Computed values

| crystal | theory | remark | thermochemical threshold energy at 0 K [eV] |
|---|---|---|---|
| I-loss channel forming GaI⁻ in DEA to gaseous GaI$_2$ | B2GP-PLYP-D3(BJ)//ωB97X-D3(BJ) | not checked against measurements | 0.65 |